DFT results

SCAN predicts that the Nb-Os compound Nb$_{8}$Os (I4/mmm, No. 139) has a density of states N(E) averaged over approximately E$_{F}$ ± 0.2 eV of 0.979 states/eV per atom.